| Compound | Space group | Theory | Remark | Mixing enthalpy with respect to I-4 Cd₅S₄Se and I-4 Zn₅S₄Se [meV per atom] |
|---|---|---|---|---|
| ZnCd4S4Se | P1 | BEEF-vdW | doubtful: it includes the strain energy of another functional's geometry | 4.815 |